DFT results

(0001) Co4Ni3 surface (P63/m, #176), 4.0 Å thick layer by DFT-HSE06 (remark: doubtful) -> vacuum work function 4.3 eV
TaPd (P4/nmm), (110) surface, 7.0 Å film by MGGAC -> vacuum work function 4.6 eV
(10-10) LaScPd2Ga2 surface (P-3m1, #164), 11.5 Å thick layer by vdW-DF -> vacuum work function 4.0 eV
Pd2AuCu2, film, in (001) orientation,, ~9 Å slab cut parallel to {110} of the tetragonal parent structure, with Ni occupying the outermost Pd sites by DFT-PBEsol -> vacuum work function 4.7 eV
(001) FePt2 surface (I4/mmm, #139), 17.0 Å thick layer by WC -> vacuum work function 5.2 eV
In3Se4, sheet by SCAN+rVV10 (remark: doubtful) -> vacuum work function 5.2 eV
HfCo6Zn5, film, in (010) orientation,, thickness ≈ 12 Å, indexed as {110} in the underlying cubic cell, Hg substituted for the outermost Zn by WC -> vacuum work function 3.6 eV
Hf3ZrTiSe10, selenium-site antimony (site 2 of 10) in a sheet, site fraction 1/20 by optPBE-vdW (remark: doubtful) -> vacuum work function 5.6 eV
(11-20) corundum-type divanadium trioxide surface (R-3c, #167), 7.2 Å thick layer by DFT-PBEsol (remark: doubtful) -> vacuum work function 4.4 eV; vs measured: V2O3 (R-3c): work function = 4.9 eV (photoemission spectroscopy)
(100) HfCu4Zn4 surface (I4/mmm, #139), 8.4 Å thick layer by DFT-HSE06 -> vacuum work function 4.4 eV
(110) InGaAsSb surface (P4mm, #99), 16.1 Å thick layer by HISS -> vacuum work function 4.4 eV
Zr2AuAg (I4/mmm), (100) surface, 6.3 Å film by r2SCAN+SOC -> vacuum work function 3.8 eV
(110) ordered Ba0.75Ca0.25 surface (P4/mmm, #123), 16.9 Å thick layer by optB88-vdW -> vacuum work function 2.7 eV
Ta2S3, film, in (110) orientation,, approximately 11 Å thick, with Mo on the outermost Ta sites by v2-sregTM -> vacuum work function 3.7 eV
(010) VNiGe surface (P21/m, #11), 12.1 Å thick layer by N12 -> vacuum work function 4.3 eV
SrSc4Zn5, film, in (110) orientation,, ~7 Å thick, indexed on the ordered crystal's axes, outermost Sr replaced by Ba by DFT-PBEsol -> vacuum work function 3.4 eV